First-principles data

Calculations on a surface Zr atom (bonded to 6 O, and to N of the adsorbate; 1.6 Å below the adsorbate-free surface's top heavy atom) beside intact adsorbed imidazole on surface-hydroxylated m-ZrO2(-111) (4.5 OH_br/nm²) (at a coverage of 0.75/nm²) with r2SCAN ΔSCF on r2SCAN+rVV10 geometries (remark: its lab check passed, but had no case like this; its calibration, in a metal, may not carry over; less sure for a transition metal in a compound) yield a core-level Zr 3d5/2 binding energy (from the vacuum level of the adsorbate-free surface, calibrated to one measured line) of 185.84 eV.